We ran hybrid DFT (HSE06) on Zn on the Ga site complexed with a H interstitial in 3C-gallium phosphide (charge -1, spin 1/2, about Cs symmetry, nucleus: P with 4 Ga at 2.36 to 2.38 Å, 2.38 Å from the atom with the most spin, mean of 2 alike) (remark: this charge is never the stable one; the isotropic part lacks core polarization) and found that its A_iso(³¹P) is 68.1 MHz and its ³¹P anisotropic hyperfine coupling constant b (A∥ = a + 2b) is 9.27 MHz.
We ran hybrid DFT (HSE06) on B on the C site complexed with P on the Si site in 3C-silicon carbide (3C polytype, charge +1, spin 1/2, about Cs symmetry, nucleus: P with 3 C at 1.83 Å and 1 B at 1.86 Å, part of the defect, 1.86 Å from the atom with the most spin) (remark: probably depends on the cell's size; the isotropic part lacks core polarization) and found that its A_iso(³¹P) is -45.7 MHz and its ³¹P anisotropic hyperfine coupling constant b (A∥ = a + 2b) is -1.39 MHz.
When Ge on the P site in zinc-blende indium phosphide in F-43m (charge 0, spin 1/2, about C1 symmetry, nucleus: P with 4 In at 2.56 to 2.59 Å, 4.11 Å from the atom with the most spin) is calculated with r2SCAN on HSE06 geometries (remark: sensitive to the k-mesh; the isotropic part lacks core polarization), the A_iso(³¹P) is 49.2 MHz and the ³¹P anisotropic hyperfine coupling constant b (A∥ = a + 2b) is 25.0 MHz.
When P on the Si site complexed with a Hf vacancy in zircon-type hafnium silicate (charge 0, spin 1/2, about C1 symmetry, nucleus: P with 4 O at 1.50 to 1.56 Å, part of the defect, 4.4 Å from the atom with the most spin) is calculated with DD-PBE0 on HSE06 geometries (remark: this charge is never the stable one; the isotropic part lacks core polarization), the A_iso(³¹P) is -0.27 MHz and the ³¹P anisotropic hyperfine coupling constant b (A∥ = a + 2b) is 0.35 MHz.